Calculated properties

Formula; Space group; Case; Functional; Remark; top zone-centre optical mode [1/cm]
monoclinic As3PSe6; Pm; -; PET-OMat-S+D3(BJ) (machine-learned potential); without LO-TO splitting; 318
hexagonal Sr2Ag2PAs; P-6m2; -; DFT-PBEsol; without LO-TO splitting; 226
tetragonal ZrTiAu; I4mm; -; DFT (r2SCAN); without LO-TO splitting; 256
RbSnAlF6; P1; on the lattice of CsSnAlF6; DFT (r2SCAN); "doubtful; without LO-TO splitting"; 634
monoclinic Cs2LaBiS4; P2/m; -; DFT-PBEsol; without LO-TO splitting; 252
rhombohedral Cd4HgSSe4; R3m; +0.8% biaxial strain in the (0001) plane; Stillinger-Weber (force field); without LO-TO splitting; 354
Be4Se3O; Amm2; -; GFN1-xTB (tight binding); without LO-TO splitting; 693
trigonal CsLiNiF6; P312; -; hybrid DFT (HSE06); without LO-TO splitting; 670
LiAlS2O8; C2/m; -; DFT (r2SCAN); without LO-TO splitting; 1328
monoclinic SbNO; Cc; -; rev-vdW-DF2; "doubtful: it relaxed to a cell whose proportions differ from the given one's by over 8%; without LO-TO splitting"; 737
orthorhombic InAl5P6; C222; -; GFN1-xTB (tight binding); without LO-TO splitting; 394
tetragonal RuNi3; I4/mmm; -; PET-OMat-S (machine-learned potential); without LO-TO splitting; 270
cubic Rh7Al; Fm-3m; -; GFN1-xTB (tight binding); without LO-TO splitting; 277
Rh2ZnIn; P4/mmm; on the lattice of Rh2ZnAl; HSE12s; without LO-TO splitting; 263
Ru2Si; Fm-3m; at 4 GPa; DFT-PBEsol; without LO-TO splitting; 416
trigonal hafnium tungstate; P-3m1; -; rVV10; "doubtful: it relaxed to a cell whose proportions differ from the given one's by over 8%; without LO-TO splitting"; 1010
orthorhombic Ca3SiO; Imma; -1.2% uniaxial strain along [010]; PET-MAD-S 1.6 (machine-learned potential); without LO-TO splitting; 415
cubic PdAl2; Fm-3m; +2.25% shear strain between [110] and [001]; PET-MAD-S 1.6 (machine-learned potential); without LO-TO splitting; 274
triclinic In2Ga4NP4As; P1; +1% biaxial strain in the (100) plane, other dimensions held; DFT (r2SCAN); without LO-TO splitting; 526
monoclinic Cd2Sn2BiAs3; C2; -; PET-MAD-S 1.6 (machine-learned potential); without LO-TO splitting; 214
tetragonal KCaBN2; I-4m2; -; N12; without LO-TO splitting; 1700
Sr3ZnO4; Cmmm; -; DFT-PBEsol; without LO-TO splitting; 487
ScZrRuPt; F-43m; -1% biaxial strain in the (001) plane; PET-OMat-S (machine-learned potential); without LO-TO splitting; 240
Fe3Al2Si; P-3m1; -; DFT (r2SCAN); without LO-TO splitting; 410